compound & case & method & remark & result \\
\hline
6-atom Au cluster on bare β-Mo₂N(001) & most stable cluster geometry obtained, surface reaction not included & PBEsol & the same calculation in r2SCAN+rVV10 missed its lab check; the flat form isn't level & cluster binding energy per atom vs. separated adatoms on the surface (positive = bound) -0.09 eV; energy required to detach a single atom from the cluster onto the bare surface as an isolated adatom -0.65 eV; per-atom energy with the bulk metal as zero -0.15 eV; binding energy per atom relative to free atoms (positive = bound) 3.88 eV; E_frag (4 + 2 atoms, fragments adsorbed) 1.63 eV; E_frag (3 + 3 atoms, fragments adsorbed) 0.65 eV \\
6-atom nickel cluster supported on hydroxylated α-Al₂O₃(0001) bearing 15.3 bridging OH per square nanometre & most stable cluster geometry obtained, surface reaction not included & rev-vdW-DF2 & the same calculation in r2SCAN+rVV10 missed its lab check; the program warned about an electronic state; a cluster changed between flat and heaped in this method; the flat form isn't level & cluster binding energy per atom vs. separated adatoms on the surface (positive = bound) 1.58 eV; per-atom energy with the bulk metal as zero 1.98 eV; binding energy per atom relative to free atoms (positive = bound) 2.89 eV; E_frag (4 + 2 atoms, fragments adsorbed) 2.48 eV; E_frag (3 + 3 atoms, fragments adsorbed) 2.97 eV \\
Co_2 cluster supported on a WSe₂ monolayer & most stable cluster geometry obtained, surface reaction not included & r2SCAN+rVV10 & this method missed its lab check; an atom lies within the surface; rests on an intact structure that is metastable against reacting with the surface; the flat form isn't level & cluster binding energy per atom vs. separated adatoms on the surface (positive = bound) 0.48 eV; energy required to detach a single atom from the cluster onto the bare surface as an isolated adatom 0.96 eV; binding energy per atom relative to free atoms (positive = bound) 2.19 eV \\
Sb3/Ru(0001) & most stable cluster geometry obtained, surface reaction not included & PBEsol & the same calculation in r2SCAN+rVV10 missed its lab check & cluster binding energy per atom vs. separated adatoms on the surface (positive = bound) 0.07 eV; energy required to detach a single atom from the cluster onto the bare surface as an isolated adatom 0.12 eV; binding energy per atom relative to free atoms (positive = bound) 4.98 eV \\